{"formula": "sarcopside Fe3(PO4)2", "sg": "P21/c", "xc": "r²SCAN+U", "remark": "the magnetic order is undecided", "magnetization M [Bohr magnetons per atom]": 0.31}